DFT results

1. zirconium cobalt arsenide (Zr$_{2}$CoAs) (space group P2$_{1}$/m, no. 11): r²SCAN As 4p orbital occupancy per atom 3.8, occupied As 4p band center relative to the Fermi level -4.08 eV